DFT results

DFT-HSE06 gives NaAgCeCl₆ [No. 163] a calculated energy gap of 2.11 eV. DFT-HSE06 predicts that Ce₂TiTaN₅ [No. 36] has a calculated energy gap of 0.00 eV. DFT-HSE06 predicts that Fr₂NiI₅ [No. 107] has a calculated energy gap of 0.43 eV. r2SCAN+rVV10 predicts that RbBi4S6 [Cmcm] has a calculated energy gap of 0.00 eV.